magnesium cyanamide in R3̄m was studied in derived from HSE06, and from the study of self-trapping (r2SCAN, with the carrier's self-interaction removed), with any spin-orbit correction, where its calculated band gap, with any spin-orbit shift, less the depth of the self-trapped hole's level equals 3.81 eV. Within r2SCAN+rVV10, 2H-molybdenum diselenide in P6₃/mmc is found to have an exfoliation energy of 23.1 meV/Å² and an exfoliation energy without the dispersion term of 4.06 meV/Å². Ca3FeAlHf2SiO12 in I-42d was studied in r2SCAN+U, where its bulk modulus equals 136 GPa. Within r2SCAN, Cu₂BeGeS₄ in I4̄2m is found to have an energy of the cheapest swap of two unlike atoms of 0.14 eV. Within r2SCAN, AcMg₄Pd₂ in P4₂/mnm is found to have a shear modulus of 25 GPa and a Young's modulus of 66 GPa. Within PBEsol, Nb at infinite dilution in Ta₃AlC in Cmcm is found to have a heat of solution of Nb on Ta's site of -0.21 eV, a heat of solution of Nb on Ta's site at saturation of 0.40 eV and a change of volume by one atom of Nb on Ta's site of 0.0 Å³. Within evGW0, GaAlN2 in P3m1 is found to have a calculated band gap of 4.87 eV. Within r2SCAN+rVV10, LuCrB₄(131) surface in Cmmm (no spin) is found to have a work function of 4.27 eV. Cs₈Hg₇NiH₈F₄₈ in Cm was studied in r2SCAN, where its calculated band gap equals 0.46 eV. DyPd₂Si₂ in I4/mmm was studied in r2SCAN, where its formation energy equals -0.98 eV per atom. Within r2SCAN+rVV10, WTeO₆ in P2₁/c is found to have a depth of the self-trapped hole's level of 1.68 eV and a hole self-trapping energy of 0.56 eV. DyCr₄Al₈ in I4/mmm was studied in r2SCAN+rVV10, where its formation energy equals -0.30 eV per atom. Within r2SCAN+rVV10, a neutral O monovacancy in Tl₃SbO₄ in P6₃ (O-rich) is found to have a formation energy of 1.67 eV. Within r2SCAN, Ni₅Pd₇(001) surface in C2/m (remark: on the second side of (001), O next to Ni and Pd, H to Pd) is found to have a barrier to splitting adsorbed H2O in r2SCAN of 0.84 eV, a barrier to splitting gaseous H2O in r2SCAN of 0.30 eV and a transition-state energy for splitting H2O in r2SCAN of 0.305 eV. UVC₂ in Pnma was studied in r2SCAN+rVV10, where its shear modulus equals 143 GPa and its Young's modulus equals 362 GPa. Cu₂MgSiTe₄(001) surface in I4̄2m was studied in r2SCAN+rVV10, where its ionization potential equals 4.87 eV.